First-principles data

formula & symmetry & system & functional & result \\
\hline
Zn2CdS3(100) surface & Imm2, orthorhombic & 9.7 Å thick film & r²SCAN & calculated minimum direct band gap 2.510 eV \\
Ti2ZrTe4 & C2/m, monoclinic & - & PET-MAD-S 1.6 (machine-learned potential) & cell volume per atom 26 Å^3/atom \\